Simulation summary

harmonic transition-state theory on optB88-vdW//rev-vdW-DF2 gives the reaction Mo((CH3)3CN)2(N(CH3)2)2* → Mo((CH3)3CN)2(CH3NCH2)(N(CH3)2)* + H* on Si-terminated Mo3Si(110) (remark: the same calculation in rev-vdW-DF2 missed its lab check on barriers) a log10 of the forward rate constant in s⁻¹ (200 °C) of 5.2, a log10 of the forward rate constant in s⁻¹ (300 °C) of 6.6, a log10 of the forward rate constant in s⁻¹ (400 °C) of 7.6, a log10 of the backward rate constant in s⁻¹ (300 °C, per site at unit coverages) of 8.7 and a log10 of the reaction probability per collision from the gas (300 °C) of 0.0. harmonic transition-state theory on rev-vdW-DF2 gives the dissociation of Al(N(CH3)2)Cl2* into Al(N(CH3)2)Cl* and Cl* on Al-terminated Al3Ta(110) (remark: this method missed its lab check on barriers) a log10 of the forward rate constant in s⁻¹ (200 °C) of 8.0, a log10 of the forward rate constant in s⁻¹ (300 °C) of 8.9, a log10 of the forward rate constant in s⁻¹ (400 °C) of 9.5, a log10 of the backward rate constant in s⁻¹ (300 °C, per site at unit coverages) of 12.6 and a log10 of the reaction probability per collision from the gas (300 °C) of 0.0. harmonic transition-state theory on optB88-vdW//rev-vdW-DF2 gives acac(ads) + CH3OH(ads) → Hacac(ads) + CH3O(ads) on Mo(110) (Hacac: acetylacetone (enol), acac: acetylacetonate) (remark: the same calculation in rev-vdW-DF2 missed its lab check on barriers; a lower minimum lies just before the saddle) a log10 of the forward rate constant in s⁻¹ (200 °C, per site at unit coverages) of 10.5, a log10 of the forward rate constant in s⁻¹ (300 °C, per site at unit coverages) of 10.7 and a log10 of the forward rate constant in s⁻¹ (400 °C, per site at unit coverages) of 10.7. harmonic transition-state theory on optB88-vdW//rev-vdW-DF2 gives CH2NC* → CHNC* + H* on Co/Si-terminated CoSi(100) (remark: the same calculation in rev-vdW-DF2 missed its lab check on barriers) a log10 of the forward rate constant in s⁻¹ (200 °C) of 8.4, a log10 of the forward rate constant in s⁻¹ (300 °C) of 9.1, a log10 of the forward rate constant in s⁻¹ (400 °C) of 9.7 and a log10 of the backward rate constant in s⁻¹ (300 °C, per site at unit coverages) of 11.6. harmonic transition-state theory on rev-vdW-DF2 predicts that the reaction SiHN(C(CH3)(NCH3))(CH3)* → SiN(C(CH3)(NCH3))(CH3)* + H* on Cu(111) (remark: this method missed its lab check on barriers) has a log10 of the forward rate constant in s⁻¹ (200 °C) of 9.2, a log10 of the forward rate constant in s⁻¹ (300 °C) of 9.9, a log10 of the forward rate constant in s⁻¹ (400 °C) of 10.4 and a log10 of the backward rate constant in s⁻¹ (300 °C, per site at unit coverages) of 9.7. harmonic transition-state theory on optB88-vdW//rev-vdW-DF2 predicts that *CH3C(C)C(CH)CH2 + *O → *CH3C(C)C(C)CH2 + *OH on Ru(10-15) (remark: the same calculation in rev-vdW-DF2 missed its lab check on barriers) has a log10 of the forward rate constant in s⁻¹ (200 °C, per site at unit coverages) of -1.1, a log10 of the forward rate constant in s⁻¹ (300 °C, per site at unit coverages) of 1.3, a log10 of the forward rate constant in s⁻¹ (400 °C, per site at unit coverages) of 3.0 and a log10 of the backward rate constant in s⁻¹ (300 °C, per site at unit coverages) of -2.6. harmonic transition-state theory on rev-vdW-DF2 gives the reaction chain-C6* → 2 CCC* on Si-terminated NiSi2(111) (chain-C6: a chain of bare carbon atoms) (remark: this method missed its lab check on barriers; the surface itself rearranges; a much lower path may exist) a log10 of the forward rate constant in s⁻¹ (200 °C) of -10.8, a log10 of the forward rate constant in s⁻¹ (300 °C) of -6.3 and a log10 of the forward rate constant in s⁻¹ (400 °C) of -3.1. harmonic transition-state theory on rev-vdW-DF2 gives the reaction SiHBr* → SiH* + Br* on Si-terminated TaSi2(10-12) (remark: this method missed its lab check on barriers; the surface itself rearranges) a log10 of the forward rate constant in s⁻¹ (200 °C) of 6.6, a log10 of the forward rate constant in s⁻¹ (300 °C) of 7.8 and a log10 of the forward rate constant in s⁻¹ (400 °C) of 8.6. harmonic transition-state theory on rev-vdW-DF2 predicts that the reaction CoCp(CO)2* → Co(CO)2* + (Cp)* on Si-terminated CoSi2(111) (remark: this method missed its lab check on barriers; DFT didn't follow the whole path) has a log10 of the forward rate constant in s⁻¹ (200 °C) of 6.7, a log10 of the forward rate constant in s⁻¹ (300 °C) of 7.9, a log10 of the forward rate constant in s⁻¹ (400 °C) of 8.7, a log10 of the backward rate constant in s⁻¹ (300 °C, per site at unit coverages) of -1.0 and a log10 of the reaction probability per collision from the gas (300 °C) of -0.1. harmonic transition-state theory on RPBE//rev-vdW-DF2 gives the reaction Ti(NH)I3* → TiI3* + NH* on N/Ti-terminated TiN(100) a log10 of the forward rate constant in s⁻¹ (200 °C) of -13.5, a log10 of the forward rate constant in s⁻¹ (300 °C) of -8.8, a log10 of the forward rate constant in s⁻¹ (400 °C) of -5.5 and a log10 of the backward rate constant in s⁻¹ (300 °C, per site at unit coverages) of 4.7. harmonic transition-state theory on optB88-vdW//rev-vdW-DF2 gives the reaction Ta(N(CH3)2)2(NH3)* → Ta(N(CH3)2)2* + NH3* on N-terminated ε-TaN(10-11) (remark: the same calculation in rev-vdW-DF2 missed its lab check on barriers) a log10 of the forward rate constant in s⁻¹ (200 °C) of 7.2, a log10 of the forward rate constant in s⁻¹ (300 °C) of 8.5, a log10 of the forward rate constant in s⁻¹ (400 °C) of 9.4 and a log10 of the backward rate constant in s⁻¹ (300 °C, per site at unit coverages) of 2.7. harmonic transition-state theory on RPBE//rev-vdW-DF2 gives the splitting of CHNCH* into HCN* and CH* on the tetragonal MoSi2(112) surface with silicon as the outermost layer (remark: the surface itself rearranges) a log10 of the forward rate constant in s⁻¹ (200 °C) of 0.8, a log10 of the forward rate constant in s⁻¹ (300 °C) of 2.9, a log10 of the forward rate constant in s⁻¹ (400 °C) of 4.4 and a log10 of the backward rate constant in s⁻¹ (300 °C, per site at unit coverages) of -4.7. harmonic transition-state theory on optB88-vdW//rev-vdW-DF2 predicts that H atom transfer from adsorbed CH3CCH2 to the Al-terminated θ-CuAl2(001) surface, leaving CH2CCH2* (remark: the same calculation in rev-vdW-DF2 missed its lab check on barriers) has a log10 of the forward rate constant in s⁻¹ (200 °C) of -1.9, a log10 of the forward rate constant in s⁻¹ (300 °C) of 0.7, a log10 of the forward rate constant in s⁻¹ (400 °C) of 2.5 and a log10 of the backward rate constant in s⁻¹ (300 °C, per site at unit coverages) of 3.6. harmonic transition-state theory on rev-vdW-DF2 predicts that SiHF* dissociation to SiF* + H* at the (111) surface of rhodium (remark: this method missed its lab check on barriers; the saddle is mainly another motion than the bond's breaking) has a log10 of the forward rate constant in s⁻¹ (200 °C) of 12.3, a log10 of the forward rate constant in s⁻¹ (300 °C) of 12.3, a log10 of the forward rate constant in s⁻¹ (400 °C) of 12.3 and a log10 of the backward rate constant in s⁻¹ (300 °C, per site at unit coverages) of 4.3. harmonic transition-state theory on r²SCAN+rVV10//rev-vdW-DF2 gives the elementary step MoO(OH)Cl2* → MoO2Cl2* + H* on β-Mo2N(001) (Mo/N termination) (remark: the same calculation in rev-vdW-DF2 missed its lab check on barriers) a log10 of the forward rate constant in s⁻¹ (200 °C) of 2.7, a log10 of the forward rate constant in s⁻¹ (300 °C) of 4.4, a log10 of the forward rate constant in s⁻¹ (400 °C) of 5.6 and a log10 of the backward rate constant in s⁻¹ (300 °C, per site at unit coverages) of -2.1. harmonic transition-state theory on RPBE//rev-vdW-DF2 predicts that COOH* dissociation to COH* + O* at the (111) surface of platinum has a log10 of the forward rate constant in s⁻¹ (200 °C) of -12.7, a log10 of the forward rate constant in s⁻¹ (300 °C) of -8.2, a log10 of the forward rate constant in s⁻¹ (400 °C) of -5.1 and a log10 of the backward rate constant in s⁻¹ (300 °C, per site at unit coverages) of -1.5. harmonic transition-state theory on rev-vdW-DF2 gives the reaction cyclo[C(CHCH3)CHCHCHCH]* → cyclo[C(CHCH2)CHCHCHCH]* + H* on Ni(111) (remark: this method missed its lab check on barriers) a log10 of the forward rate constant in s⁻¹ (200 °C) of 8.6, a log10 of the forward rate constant in s⁻¹ (300 °C) of 9.3, a log10 of the forward rate constant in s⁻¹ (400 °C) of 9.9, a log10 of the backward rate constant in s⁻¹ (300 °C, per site at unit coverages) of 6.8 and a log10 of the reaction probability per collision from the gas (300 °C) of 0.0. harmonic transition-state theory on optB88-vdW//rev-vdW-DF2 predicts that the reaction Ni(Me-amd)2* → Ni(CH3NC(CH3)NCH2)(Me-amd)* + H* on Ni-terminated δ-Ni2Si(100) (axes b < a < c) (Me-amd: N,N'-dimethylacetamidinate) (remark: the same calculation in rev-vdW-DF2 missed its lab check on barriers) has a log10 of the forward rate constant in s⁻¹ (200 °C) of 4.9, a log10 of the forward rate constant in s⁻¹ (300 °C) of 6.3, a log10 of the forward rate constant in s⁻¹ (400 °C) of 7.3, a log10 of the backward rate constant in s⁻¹ (300 °C, per site at unit coverages) of 7.4 and a log10 of the reaction probability per collision from the gas (300 °C) of 0.0. harmonic transition-state theory on rev-vdW-DF2 predicts that Rh(CH2CHCH2)(CH2CHCH)* → Rh(CH2CHCH2)* + CH2CHCH* on Al/Rh-terminated RhAl(110) (remark: this method missed its lab check on barriers; no saddle, as the path falls straight to the products) has a log10 of the forward rate constant in s⁻¹ (200 °C) of 1.5, a log10 of the forward rate constant in s⁻¹ (300 °C) of 3.5, a log10 of the forward rate constant in s⁻¹ (400 °C) of 5.0 and a log10 of the backward rate constant in s⁻¹ (300 °C, per site at unit coverages) of 12.5. harmonic transition-state theory on r²SCAN+rVV10//rev-vdW-DF2 gives the reaction SiFCH3(a) → SiCH3(a) + F(a) on IrSi(011), Si termination, b < a < c axis convention (remark: the same calculation in rev-vdW-DF2 missed its lab check on barriers) a log10 of the forward rate constant in s⁻¹ (200 °C) of 7.7, a log10 of the forward rate constant in s⁻¹ (300 °C) of 8.6, a log10 of the forward rate constant in s⁻¹ (400 °C) of 9.2 and a log10 of the backward rate constant in s⁻¹ (300 °C, per site at unit coverages) of 8.6. harmonic transition-state theory on r²SCAN+rVV10//rev-vdW-DF2 predicts that the reaction C2H5* → CH3* + CH2* on Si-terminated MnP-type RhSi(011) (axes b < a < c) (remark: the same calculation in rev-vdW-DF2 missed its lab check on barriers) has a log10 of the forward rate constant in s⁻¹ (200 °C) of -11.3, a log10 of the forward rate constant in s⁻¹ (300 °C) of -7.1, a log10 of the forward rate constant in s⁻¹ (400 °C) of -4.1 and a log10 of the backward rate constant in s⁻¹ (300 °C, per site at unit coverages) of -5.7. harmonic transition-state theory on RPBE//rev-vdW-DF2 predicts that the reaction Ti(CH3CH(CH3)O)2* → Ti(CH3CH(CH3)O)* + CH3CH(CH3)O* on Si-terminated C54-TiSi2(111) has a log10 of the forward rate constant in s⁻¹ (200 °C) of 11.3, a log10 of the forward rate constant in s⁻¹ (300 °C) of 11.6, a log10 of the forward rate constant in s⁻¹ (400 °C) of 11.7 and a log10 of the backward rate constant in s⁻¹ (300 °C, per site at unit coverages) of 11.0. harmonic transition-state theory on RPBE//rev-vdW-DF2 predicts that the reaction Al(C2H5)(EtCp)* → Al(C2H5)* + (EtCp)* on Al-terminated RuAl(100) has a log10 of the forward rate constant in s⁻¹ (200 °C) of 9.0, a log10 of the forward rate constant in s⁻¹ (300 °C) of 9.9, a log10 of the forward rate constant in s⁻¹ (400 °C) of 10.5 and a log10 of the backward rate constant in s⁻¹ (300 °C, per site at unit coverages) of 9.1. harmonic transition-state theory on rev-vdW-DF2 predicts that the reaction cyclo[CCHCHCHCH]* → cyclo[CCCHCHCH]* + H* on Al/Sc-terminated Al3Sc(111) precovered with 13.8 Al per nm² (A = 1.16 nm²) (remark: this method missed its lab check on clean surfaces' barriers) has a log10 of the forward rate constant in s⁻¹ (200 °C) of 4.0, a log10 of the forward rate constant in s⁻¹ (300 °C) of 5.6 and a log10 of the forward rate constant in s⁻¹ (400 °C) of 6.8.